Computed values

orthorhombic CoB (cobalt monoboride) [Pnma], external pressure of 10 GPa by rSCAN (remark: doubtful) → N(E) within ~0.2 eV of E_F 0.161 states/eV per atom
L12 Pt3Ti, (001) in-plane biaxial strain of -2.4% by AM05 → N(E) within ~0.2 eV of E_F 0.388 states/eV per atom, average v_F 2.945 10⁵ m/s, ΔE vs. the undeformed cell 22.91 meV/atom, average in-plane stress (tensile positive) -10.74 GPa
trigonal Zr3CN2 [P-3m1], (11-20) in-plane biaxial strain of +0.75% by DFT (PBEsol) → N(E) within ~0.2 eV of E_F 0.313 states/eV per atom, ΔE vs. the undeformed cell 2.141 meV/atom, average in-plane stress (tensile positive) 3.805 GPa
hexagonal TiMoC2 [P-6m2] by LDA (VWN) → N(E) within ~0.2 eV of E_F 0.400 states/eV per atom, average v_F 5.703 10⁵ m/s
ZrTiSi2 [Pmn21], -4.5% biaxial strain in the (001) plane, other dimensions held by revPBE → N(E) within ~0.2 eV of E_F 0.305 states/eV per atom
orthorhombic ordered Ta0.5Nb0.5Mo [Pmmm], shear strain of +3% between the [010] and [001] directions by DFT-LDA → N(E) within ~0.2 eV of E_F 0.615 states/eV per atom, average v_F 7.177 10⁵ m/s, ΔE vs. the undeformed cell 5.066 meV/atom, shear stress 3.551 GPa
AuAgZn2 [Fm-3m] by DFT (PBE) → N(E) within ~0.2 eV of E_F 0.245 states/eV per atom, average v_F 14.12 10⁵ m/s, G_VRH 22.28 GPa, VRH Young's modulus 62.48 GPa, elastic constant C11 113.5 GPa, elastic constant C12 103.2 GPa
monoclinic ordered Hf0.5Zr0.25Ti0.25N [C2/m], shear strain of +3% between the [001] and [010] directions by DFT (PBEsol) → N(E) within ~0.2 eV of E_F 0.356 states/eV per atom, ΔE vs. the undeformed cell 5.361 meV/atom, shear stress 5.179 GPa
trigonal Pt3TeSe5 [P3m1] by r2SCAN+rVV10 (remark: doubtful: it relaxed to a cell whose proportions differ from the given one's by over 8%) → N(E) within ~0.2 eV of E_F 0.198 states/eV per atom
monoclinic ordered W0.25Mo0.75N [P2/m] by DFT-LDA → N(E) within ~0.2 eV of E_F 0.459 states/eV per atom
BaCuGaH6 [F-43m], on the lattice of BaCuAlH6 by DFT (PBEsol) → N(E) within ~0.2 eV of E_F 0.126 states/eV per atom
hexagonal molybdenum monophosphide, (0001) in-plane biaxial strain of -1.6% by DFT (r2SCAN) → N(E) within ~0.2 eV of E_F 0.346 states/eV per atom, average v_F 6.770 10⁵ m/s, ΔE vs. the undeformed cell 9.468 meV/atom, average in-plane stress (tensile positive) -6.678 GPa